According to r2SCAN, C2 O6 Sr1 Zn1 in P-4n2 has an electronic permittivity of 2.57, a lowest optical vibration at Γ of 37 cm⁻¹ and a highest vibration at Γ, with the longitudinal shift of 1637 cm⁻¹.